First-principles data

compound, system, method, Ru-O distance in the transition state (breaking bond) [Å], magnitude of the transition state's imaginary frequency (rigid slab) [cm-1], net Bader charge on the adsorbate in the transition state [e], zero-point correction to the forward barrier [eV]
reaction Ru(dmbd)(CO)3* → Ru(dmbd)(CO)2* + CO* on Ru(0001) precovered with 7.5 O per nm², "1.59 nm² cell, dmbd: 2,3-dimethylbutadiene", rev-vdW-DF2, 3.25, 68, -0.55, -0.03